Compound, Space group, Case, Theory, Remark, Substitution energy E_sub [eV]
SrNi4In2, "I4/mcm, No. 140", "point defect Pb_In, 1 in every 8 substituted", SCAN+rVV10, doubtful: it includes the strain energy of another functional's geometry, 0.40
K3PdH5, "P4/mbm, No. 127", "point defect Sr_K (10-fold site), 1 in every 12 substituted", r2SCAN+D3(BJ)-ATM, -, 0.19
Cd2Zn4S3Se3, Pm, "I substituting for Se (site 2 of 3), 1 in 6", r2SCAN+D3(BJ), -, 1.85
tetragonal strontium molybdate, -, "point defect Ce_Sr, 1 in every 4 substituted", DFT-PBEsol, -, 0.56